Relaxed structures from a DFT study of the gas-phase oxidative addition Rh(CH2CHCH2)(CO)2 + HBr → RhH(CH2CHCH2)Br(CO)2

They can include metastable forms and fragments. Learned potentials proposed many of the starting structures.

A free molecule (1 Br, 5 C, 6 H, 2 O and 1 Rh atoms, singlet), relaxed in ωB97X-D3(BJ):
15
pbc="F F F"
Rh -0.109 -0.444 -0.399
Br -1.571 -1.573 1.389
C -0.749 1.499 0.361
H -1.14 2.252 -0.328
H -1.41 1.191 1.176
C 0.653 1.379 0.496
H 1.3 1.968 -0.163
C 1.206 0.276 1.187
H 2.284 0.111 1.118
H 0.703 -0.131 2.068
C -1.584 -0.646 -1.642
O -2.469 -0.753 -2.339
C 0.804 -2.139 -0.634
O 1.337 -3.132 -0.734
H 0.744 0.142 -1.554
